{"compound": "ordered In0.125Al0.875N", "space_group": "No. 8", "system": "sodium substitutional on aluminum, atomically ordered alloy, substitution at the 2a Wyckoff site, 4 neighbouring N atoms, average site–N distance 1.91 Å", "method": "r2SCAN with HSE06 band edges", "remark": "a further charge may be stable", "most positive thermodynamically stable charge state [e]": 0.00, "lowest stable charge state [e]": -2}
{"compound": "C_S + V_S (same atomic plane) in a free-standing 2H-WS2 ML", "method": "dielectric-dependent range-separated hybrid r2SCAN", "maximum stable defect charge q_max [e]": 1, "most negative stable charge state [e]": -2}
{"compound": "2H-MoS2", "space_group": "P63/mmc", "system": "Br on S's site", "method": "DD-RSH-CAM", "remark": "this method missed its lab check", "most positive thermodynamically stable charge state [e]": 1}
{"compound": "3C-SiC", "system": "iron substitutional on silicon", "method": "DD-RSH-CAM", "remark": "a charge may not be stable; this method missed its lab check", "most positive thermodynamically stable charge state [e]": 2}
{"compound": "polar orthorhombic ZrO2", "system": "cerium substitutional on zirconium", "method": "HSE06", "remark": "the carriers may be the host's own; a charge may not be stable; not checked against measurements", "most positive thermodynamically stable charge state [e]": 2}
{"compound": "zinc-blende BN", "system": "nickel interstitial defect", "method": "r2SCAN with HSE06 band edges", "remark": "a lower state may be missing", "most positive thermodynamically stable charge state [e]": 2}
{"compound": "ordered Ge0.25Si0.75", "space_group": "No. 115", "system": "lanthanum substitutional on germanium, alloy with ordered site occupancies", "method": "r2SCAN with HSE06 band edges", "remark": "this method missed its lab check", "most positive thermodynamically stable charge state [e]": 1, "lowest stable charge state [e]": -1}
{"compound": "zeta-Nb2O5", "system": "molybdenum substitutional on niobium", "method": "DD-RSH-CAM", "most positive thermodynamically stable charge state [e]": 1, "lowest stable charge state [e]": -3}
{"compound": "polar orthorhombic HfO2", "space_group": "No. 29", "system": "gold substitutional on hafnium", "method": "r2SCAN with HSE06 band edges", "most positive thermodynamically stable charge state [e]": 1, "lowest stable charge state [e]": -3}
{"compound": "wurtzite GaN", "space_group": "P63mc", "system": "Se on N's site", "method": "HSE06", "remark": "a further charge may be stable; this method missed its lab check", "most positive thermodynamically stable charge state [e]": 1, "lowest stable charge state [e]": 0.00}
{"compound": "zinc-blende GaSb", "space_group": "No. 216", "system": "arsenic interstitial defect", "method": "HSE06", "remark": "a lower state may be missing; this method missed its lab check", "most positive thermodynamically stable charge state [e]": 1, "lowest stable charge state [e]": -1}
{"compound": "rock-salt MgO", "system": "scandium substitutional on magnesium", "method": "HSE06", "remark": "a further charge may be stable; this method missed its lab check", "most positive thermodynamically stable charge state [e]": 1, "lowest stable charge state [e]": 0.00}
{"compound": "CaF2", "space_group": "No. 225", "system": "chlorine interstitial defect", "method": "r2SCAN with HSE06 band edges", "remark": "a lower state may be missing", "most positive thermodynamically stable charge state [e]": 1, "lowest stable charge state [e]": -1}